Simulation summary

monoclinic Cu2SiS3 (010)/cubic NaBr (110) interface, fit 2; r2SCAN+rVV10 with HSE06 band edges; Ev(Cu2SiS3) - Ev(NaBr): 1.93 eV; Ec(Cu2SiS3) - Ec(NaBr): -0.900 eV
F-43m BP(111)B on P63/mmc InGaO3(0001), fit 2; r2SCAN+rVV10 with HSE06 band edges; Ev(BP) - Ev(InGaO3): 3.20 eV; Ec(BP) - Ec(InGaO3): 1.86 eV
cubic ScAuSn (100)/olivine-type Ca2GeO4 (101) interface; r2SCAN+rVV10 with HSE06 band edges; Ev(ScAuSn) - Ev(Ca2GeO4): 4.45 eV; Ec(ScAuSn) - Ec(Ca2GeO4): -0.845 eV
orthorhombic ScAlN2 (110) [wurtzite (10-10)]/orthorhombic GeAsSe (001) interface, fit 2; r2SCAN+rVV10 with HSE06 band edges; Ev(ScAlN2) - Ev(GeAsSe): 0.286 eV; Ec(ScAlN2) - Ec(GeAsSe): 2.22 eV
monoclinic Nb2O5 (001)/orthorhombic Cs2P3 (001) interface; r2SCAN+rVV10 with HSE06 band edges; Ev(Nb2O5) - Ev(Cs2P3): -3.69 eV; Ec(Nb2O5) - Ec(Cs2P3): -0.970 eV
half-Heusler YNiSb (110)/TiO2 (110) (P42/mnm) interface; r2SCAN+rVV10 with HSE06 band edges; Ev(YNiSb) - Ev(TiO2): 3.07 eV; Ec(YNiSb) - Ec(TiO2): 0.0966 eV
cubic K2SnCl6 (100)/cubic RbBr (100) interface; r2SCAN+rVV10 with HSE06 band edges; Ev(K2SnCl6) - Ev(RbBr): -0.374 eV; Ec(K2SnCl6) - Ec(RbBr): -2.04 eV
R-3m TlSbTe2(11-20) on P42/mnm SnO2(100); r2SCAN+rVV10 with HSE06 band edges; Ev(TlSbTe2) - Ev(SnO2): 3.15 eV; Ec(TlSbTe2) - Ec(SnO2): 0.406 eV
trigonal MgO2H2 (0001)/hexagonal MoTe2 (0001) interface; r2SCAN+rVV10 with HSE06 band edges; Ev(MgO2H2) - Ev(MoTe2): -0.538 eV; Ec(MgO2H2) - Ec(MoTe2): 4.80 eV
cubic MgAl2O4 (110)/rhombohedral BaTiO3 (11-20) interface; r2SCAN+rVV10 with HSE06 band edges; Ev(MgAl2O4) - Ev(BaTiO3): -0.493 eV; Ec(MgAl2O4) - Ec(BaTiO3): 3.11 eV
tetragonal CuBSe2 (103)/hexagonal MoS2 (0001) interface; r2SCAN+rVV10 with HSE06 band edges; Ev(CuBSe2) - Ev(MoS2): 0.388 eV; Ec(CuBSe2) - Ec(MoS2): 1.29 eV
P-AuBr (001)/cubic CsH (100) interface; r2SCAN+rVV10 with HSE06 band edges; Ev(AuBr) - Ev(CsH): -1.41 eV; Ec(AuBr) - Ec(CsH): -2.13 eV
orthorhombic KAuO2 (010)/orthorhombic BaZnOS (010) interface, fit 2; r2SCAN+rVV10 with HSE06 band edges; Ev(KAuO2) - Ev(BaZnOS): 2.06 eV; Ec(KAuO2) - Ec(BaZnOS): 1.59 eV
P-1 Te3SeO8(001) on Pnna BiNbO4(110); r2SCAN+rVV10 with HSE06 band edges; Ev(Te3SeO8) - Ev(BiNbO4): 0.696 eV; Ec(Te3SeO8) - Ec(BiNbO4): 0.472 eV
P63/mmc LiO(10-12) on Fm-3m RbBr(100); r2SCAN+rVV10 with HSE06 band edges; Ev(LiO) - Ev(RbBr): 1.06 eV; Ec(LiO) - Ec(RbBr): 0.0624 eV
tetragonal BaSrTi2O6 (100) [perovskite (110)]/tetragonal SnO2 (100) interface; r2SCAN+rVV10 with HSE06 band edges; Ev(BaSrTi2O6) - Ev(SnO2): 0.527 eV; Ec(BaSrTi2O6) - Ec(SnO2): 0.980 eV
tetragonal PtS (110)/tetragonal CuBSe2 (101) interface; r2SCAN+rVV10 with HSE06 band edges; Ev(PtS) - Ev(CuBSe2): -0.178 eV; Ec(PtS) - Ec(CuBSe2): -0.956 eV
orthorhombic Pb3O4 (100)/tetragonal BaTiO3 (110) interface; r2SCAN+rVV10 with HSE06 band edges; Ev(Pb3O4) - Ev(BaTiO3): 0.563 eV; Ec(Pb3O4) - Ec(BaTiO3): -0.979 eV
orthorhombic ScAlN2 (100) [wurtzite (11-20)]/orthorhombic BaZnF4 (110) interface, fit 2; r2SCAN+rVV10 with HSE06 band edges; Ev(ScAlN2) - Ev(BaZnF4): 3.33 eV; Ec(ScAlN2) - Ec(BaZnF4): 0.370 eV
cubic Cs2SnCl6 (111)/cubic Ge (111) interface; r2SCAN+rVV10 with HSE06 band edges; Ev(Cs2SnCl6) - Ev(Ge): -3.16 eV; Ec(Cs2SnCl6) - Ec(Ge): 0.0866 eV
P212121 KAs(001) on P63cm GdInO3(10-10); r2SCAN+rVV10 with HSE06 band edges (remark: 4f levels left out); Ev(KAs) - Ev(GdInO3): 2.42 eV; Ec(KAs) - Ec(GdInO3): 0.225 eV
Imma SiB3(110) on Pm-3m BaSnO3(110); r2SCAN+rVV10 with HSE06 band edges; Ev(SiB3) - Ev(BaSnO3): 1.93 eV; Ec(SiB3) - Ec(BaSnO3): 1.54 eV
monoclinic Zn3Mo2O9 (001)/tetragonal Ba4Sb2O (001) interface; r2SCAN+rVV10 with HSE06 band edges; Ev(Zn3Mo2O9) - Ev(Ba4Sb2O): -4.13 eV; Ec(Zn3Mo2O9) - Ec(Ba4Sb2O): -0.681 eV
R-3m Ba3P2O8(0001) on P63/mmc MoS2(0001); r2SCAN+rVV10 with HSE06 band edges; Ev(Ba3P2O8) - Ev(MoS2): 0.111 eV; Ec(Ba3P2O8) - Ec(MoS2): 5.72 eV
rhombohedral MgAl2Se4 (0001)/rhombohedral GeSb2Te4 (0001) interface; r2SCAN+rVV10 with HSE06 band edges; Ev(MgAl2Se4) - Ev(GeSb2Te4): -0.637 eV; Ec(MgAl2Se4) - Ec(GeSb2Te4): 1.09 eV
cubic CaO (100)/fluorite CaF2 (111) interface; r2SCAN+rVV10 with HSE06 band edges; Ev(CaO) - Ev(CaF2): 4.17 eV; Ec(CaO) - Ec(CaF2): -0.00972 eV
loellingite FeAs2 (101)/orthorhombic SrZrO3 (010) interface; r2SCAN+rVV10 with HSE06 band edges; Ev(FeAs2) - Ev(SrZrO3): 2.85 eV; Ec(FeAs2) - Ec(SrZrO3): -1.12 eV
tetragonal CsAgO (110)/cubic ZrO2 (111) interface; r2SCAN+rVV10 with HSE06 band edges; Ev(CsAgO) - Ev(ZrO2): 2.85 eV; Ec(CsAgO) - Ec(ZrO2): 0.590 eV
cubic K2Se (111)/rhombohedral Al2O3 (0001) interface; r2SCAN+rVV10 with HSE06 band edges; Ev(K2Se) - Ev(Al2O3): 1.60 eV; Ec(K2Se) - Ec(Al2O3): -3.63 eV
hexagonal MoTe2 (0001)/cubic BeS (111)B interface; r2SCAN+rVV10 with HSE06 band edges; Ev(MoTe2) - Ev(BeS): 0.826 eV; Ec(MoTe2) - Ec(BeS): -2.04 eV
tetragonal Bi2O2Te (103)/cubic GaAs (110) interface; r2SCAN+rVV10 with HSE06 band edges; Ev(Bi2O2Te) - Ev(GaAs): -0.0122 eV; Ec(Bi2O2Te) - Ec(GaAs): -1.12 eV
R-3 NaBiO3(0001) on Fm-3m NaCl(100); r2SCAN+rVV10 with HSE06 band edges; Ev(NaBiO3) - Ev(NaCl): -0.0766 eV; Ec(NaBiO3) - Ec(NaCl): -4.13 eV